Calculated properties

TASK run on rhombohedral SrMgSe2 (strontium magnesium selenide) [No. 166] finished: hole conductivity effective mass (directional harmonic mean) = 0.487 m_0
DFT (PBEsol) run on Cs2KAu3C6 [C2/m] (remark: doubtful: it relaxed to a cell whose proportions differ from the given one's by over 8%) finished: hole conductivity effective mass (directional harmonic mean) = 0.687 m_0, enthalpy of mixing ΔH_mix from the P4/mmm end members CsAuC2 and KAuC2 = 8.673 meV per atom
DFT (r2SCAN) run on Sn2Ge3Se4Te [Cm] (remark: doubtful) finished: hole conductivity effective mass (directional harmonic mean) = 0.350 m_0
DFT (r2SCAN) run on tetragonal BGaP2Si4 [No. 82] finished: hole conductivity effective mass (directional harmonic mean) = 0.238 m_0, G_Hill = 80.44 GPa, polycrystalline Young's modulus (Hill) = 191.5 GPa, enthalpy of mixing ΔH_mix from the I-42d end members BSi2P and GaSi2P = 60.90 meV per atom, Poisson's ratio (Voigt–Reuss–Hill average) = 0.191, empirically predicted hardness HV = 12.15 GPa
SOGGA run on monoclinic NbV3O10 (niobium vanadium oxide) [No. 6] finished: hole conductivity effective mass (directional harmonic mean) = 2.318 m_0
r²SCAN+D3(BJ) run on rhombohedral MgAl2Se4 (magnesium aluminum selenide) [No. 166] finished: hole conductivity effective mass (directional harmonic mean) = 0.795 m_0
HISS run on trigonal Li2ReBr6 (lithium rhenium bromide) [No. 162] (remark: not the ground state; doubtful) finished: hole conductivity effective mass (directional harmonic mean) = 1.318 m_0
DFT (r2SCAN) run on tetragonal Ba4Ti3SnS12 (barium titanium tin sulfide) [No. 107] (remark: doubtful: the gap is so narrow that the bands may be inverted) finished: hole conductivity effective mass (directional harmonic mean) = 0.586 m_0
HSE06+D3(BJ) run on Ga6Se5S [Cm], sheet, 1 layer (remark: doubtful) finished: hole conductivity effective mass (directional harmonic mean) = 2.929 m_0
BEEF-vdW run on YBiO2I2 [P4mm] finished: hole conductivity effective mass (directional harmonic mean) = 0.697 m_0, G_Hill = 14.57 GPa, polycrystalline Young's modulus (Hill) = 36.34 GPa, elastic stiffness c11 = 98.05 GPa, elastic stiffness c12 = 26.98 GPa
r²SCAN+rVV10 run on V2CdCl6 [C2/m] (remark: not the ground state; doubtful) finished: hole conductivity effective mass (directional harmonic mean) = 5.380 m_0
hybrid DFT (HSE06) run on hexagonal Na3P2SbSr3 [No. 189] finished: hole conductivity effective mass (directional harmonic mean) = 0.391 m_0